Calculated properties

r²SCAN + spin-orbit coupling predicts that n-type conduction in rock-salt terbium monobismuthide (remark: The undoped crystal's own electrons and holes change the coefficient by 10 μV/K or more up to 10²¹ per cm³ at 300 K, up to 10²¹ at 600 K and up to 10²¹ at 900 K, and the second set's often at heavier doping and lower temperature too. Those values hang on the overlap, and on giving electrons and holes the same relaxation time. r2SCAN can close a real gap. In the DFT code and without spin-orbit coupling, HSE06 gives these bands no gap) has a maximum PF/τ at 300 K of 1.3 ×10¹⁰ W/(m K² s), a maximum PF/τ at 600 K of 4.9 ×10¹⁰ W/(m K² s) and a maximum PF/τ at 900 K of 10 ×10¹⁰ W/(m K² s).
r²SCAN + spin-orbit coupling gives n-type conduction in ZnAl2Se3S (P1) a maximum PF/τ at 300 K of 9.3 ×10¹⁰ W/(m K² s), a maximum PF/τ at 600 K of 32 ×10¹⁰ W/(m K² s) and a maximum PF/τ at 900 K of 60 ×10¹⁰ W/(m K² s).